First-principles data

## the reaction Nb(Cp)* → Nb(cyclo[CCHCHCHCH])* + H* on Si-terminated NbSi2(10-12)
r2SCAN+rVV10//rev-vdW-DF2 results
remark: the same calculation in rev-vdW-DF2 missed its lab check; the barrier may be too low, as DFT didn't follow the whole path
activation barrier from the adsorbed reactant: 1.67 eV